Simulation summary

anatase TiO2 with 1 Nd for Ti and 1 interstitial H in 16 formula units, lowest arrangement found, stress-free, space group Pm, the ideal anatase cell's axes a ≤ b | LDA (remark: not checked against measurements; includes local shifts around the defects) | site-averaged Ti polar displacement δ_a: 0.008 Å | site-averaged Ti polar displacement δ_b: 0.000 Å | mean Ti polar displacement along the c axis: 0.022 Å | polarization P from ionic displacements and formal charges: 5.3 μC/cm2
anatase cell of 16 TiO2 units with 1 of its titanium atoms replaced by carbon, stress-free, space group P1, the ideal anatase cell's axes a ≤ b | PBEsol (remark: not checked against measurements; includes local shifts around the defects) | site-averaged Ti polar displacement δ_a: 0.010 Å | site-averaged Ti polar displacement δ_b: 0.010 Å | mean Ti polar displacement along the c axis: 0.011 Å